Cr2VW [P4/mmm], substitutional molybdenum on the tungsten site, 1 in 8 by PBEsol → ΔE_sub 0.05 eV
LaCoGe3 [I4mm], Ga substituting for Ge (5-fold site), 1 in 15 by MACE-MPA-0 (machine-learned potential) → ΔE_sub 0.11 eV
Ga2MgN4Si [I-42m], substitutional indium on the gallium site, 1 in 10 by MS0 (remark: doubtful: it includes the strain energy of another functional's geometry) → ΔE_sub 1.52 eV
BaLaCuS3 [Pnma], Pb substituting for Cu, 1 in 8 by r2SCAN → ΔE_sub 2.93 eV
ZnMoO4 [P2/c], Sn substituting for Mo, 1 in 4 by r2SCAN → ΔE_sub 5.93 eV
CuGeSr [P4/nmm], substitutional nickel on the copper site, 1 in 8 by SevenNet-l3i5 (machine-learned potential) → ΔE_sub -0.35 eV
BaI2O6 [C2/c], K substituting for Ba, 1 in 4 by PBEsol → ΔE_sub 5.18 eV
AlPt5 [Cmmm], substitutional gold on the platinum site (site 1 of 3), 1 in 30 by r2SCAN → ΔE_sub 0.64 eV